Simulation summary

Calculations on the 10-cation-layer α-Al2O3(01-12) slab (corundum, R-3c) in vacuum (indexed with a = 4.8 Å, b = 4.8 Å, c = 13.0 Å, no adsorbates) with r²SCAN+rVV10 (remark: this method missed its lab check) yield an interlayer relaxation between cation layers 1 and 2 relative to the bulk (numbered from the surface, averaged over both faces) of -9.8 %, an interlayer relaxation between cation layers 2 and 3 relative to the bulk (numbered from the surface, averaged over both faces) of 2.8 %, an interlayer relaxation between cation layers 3 and 4 relative to the bulk (numbered from the surface, averaged over both faces) of -1.2 %, an interlayer relaxation between cation layers 4 and 5 relative to the bulk (numbered from the surface, averaged over both faces) of 0.0 % and an interlayer relaxation between cation layers 5 and 6 relative to the bulk (numbered from the surface, averaged over both faces) of -0.1 %. With r²SCAN+rVV10, we obtain for a freestanding (-101)-oriented monoclinic HfO2 (P21/c) thin film with a thickness of 8 cation layers (adsorbate density 3 HCl/35 Å² on each face) (remark: not checked against measurements) an interlayer relaxation between cation layers 1 and 2 relative to the bulk (numbered from the surface, averaged over both faces) of -4.6 %, an interlayer relaxation between cation layers 2 and 3 relative to the bulk (numbered from the surface, averaged over both faces) of 2.6 %, an interlayer relaxation between cation layers 3 and 4 relative to the bulk (numbered from the surface, averaged over both faces) of 0.4 % and an interlayer relaxation between cation layers 4 and 5 relative to the bulk (numbered from the surface, averaged over both faces) of 0.2 %. With r²SCAN+rVV10, we obtain for a free-standing (100) film of 6 cation layers cut from tetragonal (P42/nmc) Hf0.5Zr0.5O2 (indexed on a 3.6 × 3.6 × 5.2 Å cell, Hf and Zr in alternate planes, bare) (remark: this method missed its lab check; the film left that phase as it relaxed, and what it became depends on the search) an interlayer relaxation between cation layers 1 and 2 relative to the bulk (numbered from the surface, averaged over both faces) of -35.7 %, an interlayer relaxation between cation layers 2 and 3 relative to the bulk (numbered from the surface, averaged over both faces) of 40.0 % and an interlayer relaxation between cation layers 3 and 4 relative to the bulk (numbered from the surface, averaged over both faces) of -29.5 %. With r²SCAN+rVV10, we obtain for a free-standing (100) film of 2 cation layers cut from β (C2/m) Ga2O3 (indexed on a 12.2 × 3.0 × 5.8 Å cell, bare) (remark: this method missed its lab check) an interlayer relaxation between cation layers 1 and 2 relative to the bulk (numbered from the surface, averaged over both faces) of -0.4 %. With r²SCAN+rVV10, we obtain for a polar o-phase (Pca21) ZrO2 (010) film with 12 layers of metal ions and vacuum on both sides (without surface passivation, polar axis along [001]) (remark: this method missed its lab check) an interlayer relaxation between cation layers 1 and 2 relative to the bulk (numbered from the surface, averaged over both faces) of -3.5 %, an interlayer relaxation between cation layers 2 and 3 relative to the bulk (numbered from the surface, averaged over both faces) of 0.3 %, an interlayer relaxation between cation layers 3 and 4 relative to the bulk (numbered from the surface, averaged over both faces) of -0.4 %, an interlayer relaxation between cation layers 4 and 5 relative to the bulk (numbered from the surface, averaged over both faces) of 0.1 %, an interlayer relaxation between cation layers 5 and 6 relative to the bulk (numbered from the surface, averaged over both faces) of 0.0 % and an interlayer relaxation between cation layers 6 and 7 relative to the bulk (numbered from the surface, averaged over both faces) of 0.1 %. Calculations on an unsupported (210) nanosheet of 16 cation layers taken from cubic rock-salt MgO (Fm-3m) (2×1 slab model with a 39 Å² cross section, 4 H2O added to each of its two faces) with r²SCAN+rVV10 (remark: not checked against measurements) yield an interlayer relaxation between cation layers 1 and 2 relative to the bulk (numbered from the surface, averaged over both faces) of -2.7 %, an interlayer relaxation between cation layers 2 and 3 relative to the bulk (numbered from the surface, averaged over both faces) of 4.5 %, an interlayer relaxation between cation layers 3 and 4 relative to the bulk (numbered from the surface, averaged over both faces) of -1.6 %, an interlayer relaxation between cation layers 4 and 5 relative to the bulk (numbered from the surface, averaged over both faces) of 0.2 %, an interlayer relaxation between cation layers 5 and 6 relative to the bulk (numbered from the surface, averaged over both faces) of -0.3 % and an interlayer relaxation between cation layers 6 and 7 relative to the bulk (numbered from the surface, averaged over both faces) of 0.5 %. With r²SCAN+rVV10, we obtain for the 10-cation-layer rutile (P42/mnm) TiO2(001) slab in vacuum (in-plane cell optimized, areas taken as A0 (as cut), no surface passivation) (remark: this method missed its lab check) an interlayer relaxation between cation layers 1 and 2 relative to the bulk (numbered from the surface, averaged over both faces) of -44.6 %, an interlayer relaxation between cation layers 2 and 3 relative to the bulk (numbered from the surface, averaged over both faces) of 39.8 %, an interlayer relaxation between cation layers 3 and 4 relative to the bulk (numbered from the surface, averaged over both faces) of -28.2 %, an interlayer relaxation between cation layers 4 and 5 relative to the bulk (numbered from the surface, averaged over both faces) of 27.7 % and an interlayer relaxation between cation layers 5 and 6 relative to the bulk (numbered from the surface, averaged over both faces) of -24.0 %. With r²SCAN+rVV10, we obtain for a substrate-free film of 4 cation layers cut parallel to (0001) from a wurtzite-type ZnO crystal (P63mc) (2×2 cell, with 1 × (O²⁻ added on the positive face and O²⁻ taken off on the negative face) per 36 Å² cell) (remark: not checked against measurements) a deviation of the cation interplanar spacing d_1,2 from its bulk value (planes indexed from the surface with positive polarization charge) of 0.2 %, a deviation of the cation interplanar spacing d_2,3 from its bulk value (planes indexed from the surface with positive polarization charge) of 0.0 % and a deviation of the cation interplanar spacing d_3,4 from its bulk value (planes indexed from the surface with positive polarization charge) of 0.3 %. Calculations on a substrate-free film of 10 cation layers cut parallel to (11-20) from a wurtzite-type GaN crystal (P63mc) (adsorbate density 1 NH3/29 Å² on each face) with r²SCAN+rVV10 (remark: not checked against measurements) yield an interlayer relaxation between cation layers 1 and 2 relative to the bulk (numbered from the surface, averaged over both faces) of -6.0 %, an interlayer relaxation between cation layers 2 and 3 relative to the bulk (numbered from the surface, averaged over both faces) of 1.4 %, an interlayer relaxation between cation layers 3 and 4 relative to the bulk (numbered from the surface, averaged over both faces) of -0.5 %, an interlayer relaxation between cation layers 4 and 5 relative to the bulk (numbered from the surface, averaged over both faces) of 0.0 % and an interlayer relaxation between cation layers 5 and 6 relative to the bulk (numbered from the surface, averaged over both faces) of -0.2 %. Calculations on a free-standing fluorite-type CeO2 (Fm-3m) nanosheet with (110) faces and 12 cation layers (zero adsorbate coverage) with r²SCAN+rVV10 (remark: this method missed its lab check) yield an interlayer relaxation between cation layers 1 and 2 relative to the bulk (numbered from the surface, averaged over both faces) of -13.4 %, an interlayer relaxation between cation layers 2 and 3 relative to the bulk (numbered from the surface, averaged over both faces) of 6.7 %, an interlayer relaxation between cation layers 3 and 4 relative to the bulk (numbered from the surface, averaged over both faces) of -2.8 %, an interlayer relaxation between cation layers 4 and 5 relative to the bulk (numbered from the surface, averaged over both faces) of 1.2 %, an interlayer relaxation between cation layers 5 and 6 relative to the bulk (numbered from the surface, averaged over both faces) of -0.7 % and an interlayer relaxation between cation layers 6 and 7 relative to the bulk (numbered from the surface, averaged over both faces) of 0.4 %. Calculations on a free-standing (100) film of 4 cation layers cut from rutile (P42/mnm) GeO2 (bare) with r²SCAN+rVV10 (remark: this method missed its lab check) yield an interlayer relaxation between cation layers 1 and 2 relative to the bulk (numbered from the surface, averaged over both faces) of 0.0 % and an interlayer relaxation between cation layers 2 and 3 relative to the bulk (numbered from the surface, averaged over both faces) of 0.5 %. With r²SCAN+rVV10, we obtain for a free-standing (11-20) film of 5 cation layers cut from hexagonal (P-3m1) La2O3 (indexed with a = 3.9 Å, b = 3.9 Å, c = 6.1 Å, no adsorbates) (remark: this method missed its lab check) an interlayer relaxation between cation layers 1 and 2 relative to the bulk (numbered from the surface, averaged over both faces) of -5.2 % and an interlayer relaxation between cation layers 2 and 3 relative to the bulk (numbered from the surface, averaged over both faces) of 2.1 %.